compound  system  method  remark  minimum nonbonded Cl(ads)···Zn(surf) distance [Å]  maximum adsorption-induced Cl–H bond length change [Å]
HCl adsorbed on the amorphous InGaZnO4 surface carrying 6.9 OH per square nanometre  coverage 0.86 per nm², intact  r²SCAN+rVV10  one small patch, and a learned potential made the glass; the surface is metastable, as it has a lower form; at best metastable, as a reacted form is lower in r2SCAN+rVV10  3.41  0.005